- (11-20) hexagonal LaCu2 surface in P6/mmm, 4.3 Å film: PBEsol surface energy 1.3 J/m2
- trigonal Te in P3221, (10-11) surface, 11.6 Å film: HSE06+D3(BJ) work function 4.7 eV [experiment: Te (P3121): work function = 4.73 eV (approximate, photoelectric threshold)]
- rutile-type IrO2, neutral V_O, 24-atom cell, O-rich: SevenNet-l3i5 (machine-learned potential) formation energy 3.6 eV
- (1 0 0) tetragonal AlB2N3 surface in I-4m2, 5.4 Å film: PW91 calculated smallest direct gap 2.913 eV